formula, symmetry, case, functional, remark, result
AgCIrY2, No. 123, "(1 1 0) slab, terminated by 2 Y, with IrAgC beneath and, on the other side, IrAgC-terminated, with 2 Y beneath", r²SCAN, -, γ_avg 1.71 J/m^2; isotropic part of the mean tensile surface stress 1.0 N/m
BBaF2GaO3, No. 176, O-on-F antisite, r²SCAN with HSE06 band edges, -, "PL FWHM (300 K, electron capture, initial charge 0) 0.77 eV"
Cd4Te3Se, P-43m, Tb on Cd's site, HSE06, 4f levels left out, transition level ε(1+/0) measured from the VBM 1.43 eV; transition level ε(1+/0) measured down from the CBM 0.01 eV
BiErPt, No. 216, "(1 0 0) slab, Pt-terminated, with ErBi beneath", r²SCAN, -, electron work function 3.9 eV
EuHgSn, P63mc, "Hg and Sn on each other's sites, charge: 0", r²SCAN, -, energy required to interchange two atoms on nearby lattice sites 0.54 eV
C24H18CuN2O8, No. 2, "(1 0 0) slab, terminated by H (out of C2H2), with O, C, 2 H (out of CH2), half a layer of C, C (out of CH2), O, C2H (out of C2H2) and C2O beneath", r²SCAN+rVV10, -, m_loc of the uppermost Cu sites 0.65 μ_B
2H-MoS2, No. 194, defect pair of substitutional Ta on the Mo site and substitutional O on the S site, r²SCAN, -, minimum energy found with respect to the nearest pair for charge -1 and defect–defect distance 3.98 Å 0.24 eV; minimum energy found with respect to the nearest pair for charge -1 and defect–defect distance 4.61 Å 0.29 eV; minimum energy found with respect to the nearest pair for charge -1 and defect–defect distance 5.08 Å 0.24 eV
α-OSn, -, "substitutional In on the Sn site, Δμ at the growth limit of lowest defect ΔH_f", r²SCAN+rVV10 with HSE06 band edges, -, defect formation energy E^f for a mid-gap Fermi level 0.51 eV